Calculated properties

According to rVV10, Zr2TiSnS2Se6 (Cm, No. 8) (1 + 1 superlattice) has a ΔEf of -1.04 eV per atom.